When monoclinic CrIrSe$_{4}$ [P2/m, #10] is calculated with r²SCAN, the average volume per atom is 19.5 A^3/atom.